Computed values

near-interfacial In_i defect in an a-Al2O3/a-InGa3Zn2O8 stack, 5.7 Å into the amorphous InGa3Zn2O8 from interface 2, bonded to 6 O at charge +3, bonded to 1 In + 3 O at charge +1 | DFT (r2SCAN) (remark: one site in one model; one charge is only metastable; the glass itself may hold the carrier; not converged with the cell's size; the same calculation in HSE06 missed its lab check) | E_t − E_v (+3/+1), a-InGa3Zn2O8 2.13 eV